Calculated properties

Within r2SCAN, Pt3Nb (P21/m) is found to have a density of 17.99 g/cm³, an energy above competing phases of -77 meV/atom, a cohesive energy of 6.59 eV/atom and a states at Fermi level of 0.40 per eV per atom.
Within r2SCAN, Al4O9B2 (Cmc21) is found to have a density of 3.02 g/cm³, an energy above competing phases of 29 meV/atom and a cohesive energy of 6.53 eV/atom.
Ge2ON2 (Cmc21) was studied in r2SCAN, where its density equals 4.55 g/cm³, its energy above competing phases equals 4 meV/atom and its cohesive energy equals 4.69 eV/atom.
MoSrO2N (Pmma) was studied in r2SCAN, where its density equals 6.08 g/cm³, its energy above competing phases equals -52 meV/atom, its cohesive energy equals 5.72 eV/atom and its states at Fermi level equals 0.24 per eV per atom.